DFT (r2SCAN) run on LiCa4Ni3H12 [Im-3m, No. 229] finished: shear modulus = 54 GPa, elastic modulus (E) = 134 GPa
DFT (r2SCAN) run on Al3B [R-3m, No. 166] finished: shear modulus = 65 GPa, elastic modulus (E) = 163 GPa
DFT (r2SCAN) run on HgZn3Se4 [I-42m] finished: shear modulus = 25 GPa, elastic modulus (E) = 66 GPa
DFT (r2SCAN) run on Cu24MgAl7S32 [Cmm2, No. 35] finished: shear modulus = 28 GPa, elastic modulus (E) = 77 GPa
r2SCAN+U run on La7ScMo6O30 [R-3, No. 148] finished: shear modulus = 57 GPa, elastic modulus (E) = 145 GPa
DFT (r2SCAN) run on NaLi3CaC18As [P3m1, No. 156] finished: shear modulus = 89 GPa, elastic modulus (E) = 215 GPa
r2SCAN+rVV10 run on Ga19P7Se13 [Cm, No. 8] finished: shear modulus = 26 GPa, elastic modulus (E) = 65 GPa
DFT (r2SCAN) run on Sn6Ge [P4_2/ncm, No. 138] finished: shear modulus = 26 GPa, elastic modulus (E) = 64 GPa
r2SCAN+rVV10 run on BiNOF6 [Pa-3] finished: shear modulus = 12 GPa, elastic modulus (E) = 31 GPa
r2SCAN+rVV10 run on MgSnTe2 [P6_3mc, No. 186] finished: shear modulus = 24 GPa, elastic modulus (E) = 61 GPa
DFT (r2SCAN) run on LiZr4N5 [I4/m, No. 87] finished: shear modulus = 160 GPa, elastic modulus (E) = 391 GPa
r2SCAN+U run on CuPtO2 [Pmna, No. 53] finished: shear modulus = 45 GPa, elastic modulus (E) = 125 GPa
r2SCAN+rVV10 run on Hf4SbN4Br2 [R-3m, No. 166] finished: shear modulus = 31 GPa, elastic modulus (E) = 83 GPa
r2SCAN+U run on HgNiO3 [R-3, No. 148] finished: shear modulus = 26 GPa, elastic modulus (E) = 73 GPa
r2SCAN+rVV10 run on Ca4Sb2S [I-42d, No. 122] finished: shear modulus = 20 GPa, elastic modulus (E) = 53 GPa
DFT (r2SCAN) run on Ra3Bi4O12 [P4/mmm] finished: shear modulus = 66 GPa, elastic modulus (E) = 168 GPa
r2SCAN+U run on MgNiMnF6 [P4_2nm, No. 102] finished: shear modulus = 41 GPa, elastic modulus (E) = 108 GPa
r2SCAN+rVV10 run on Ca2In2N [R-3m, No. 166] finished: shear modulus = 22 GPa, elastic modulus (E) = 56 GPa
DFT (r2SCAN) run on Ta2PbC [P63/mmc] finished: shear modulus = 72 GPa, elastic modulus (E) = 187 GPa
r2SCAN+rVV10 run on (ClF2)(AsF6) [C2/c, No. 15] finished: shear modulus = 7 GPa, elastic modulus (E) = 17 GPa
DFT (PBEsol) run on Tc8BC [P-6m2, No. 187] finished: shear modulus = 173 GPa, elastic modulus (E) = 443 GPa
r2SCAN+U run on LuCuO3 [Ama2, No. 40] finished: shear modulus = 68 GPa, elastic modulus (E) = 178 GPa
DFT (PBEsol) run on Ti2N2F [I4/mmm, No. 139] finished: shear modulus = 122 GPa, elastic modulus (E) = 309 GPa
DFT (r2SCAN) run on Si4N5 [C2/m, No. 12] finished: shear modulus = 89 GPa, elastic modulus (E) = 224 GPa